r²SCAN-D4//ωB97X-D3(BJ) run on gas-phase negative ion formation via e⁻ + SiF3O → SiF3 + O⁻ (remark: not checked against measurements) finished: 0 K thermochemical threshold energy = 3.44 eV
B2GP-PLYP-D3(BJ)//ωB97X-D3(BJ) run on the gas-phase dissociative electron attachment e⁻ + InMeF(dmp) → InMe(dmp) + F⁻, dmp: 3-dimethylaminopropyl (remark: not checked against measurements) finished: 0 K thermochemical threshold energy = 2.10 eV
r²SCAN-D4//ωB97X-D3(BJ) run on fragmentation of a free Cu(C2H4) molecule into C2H4⁺ + Cu⁻ by inelastic electron scattering (remark: not checked against measurements) finished: 0 K thermochemical threshold energy = 9.38 eV
B2GP-PLYP-D3(BJ)//ωB97X-D3(BJ) run on gas-phase dissociative ionization e⁻ + MoCp(CO)2(NO) → MoCp(CO)(NO) + CO⁺ + 2 e⁻ (remark: not checked against measurements) finished: 0 K thermochemical threshold energy = 16.34 eV
ωB97M-V//ωB97X-D3(BJ) run on gas-phase dissociative electron attachment e⁻ + HfI(NMe2)2 → HfI(NMe2)⁻ + NMe2 (remark: not checked against measurements) finished: 0 K thermochemical threshold energy = 3.13 eV
PBE0-D3(BJ)//ωB97X-D3(BJ) run on electron-impact cracking of SiHI2 gas to SiHI⁺ + I + 2e⁻ (remark: not checked against measurements) finished: 0 K thermochemical threshold energy = 10.78 eV
CCSD(T)//ωB97X-D3(BJ) run on gas-phase negative ion formation via e⁻ + CH2FCF3 → CF3CHF + H⁻, parent molecule: 1,1,1,2-tetrafluoroethane (remark: not checked against measurements) finished: 0 K thermochemical threshold energy = 3.62 eV
r²SCAN-D4//ωB97X-D3(BJ) run on gas-phase negative ion formation via e⁻ + GeH2F2 → GeHF2 + H⁻ (remark: not checked against measurements) finished: 0 K thermochemical threshold energy = 2.71 eV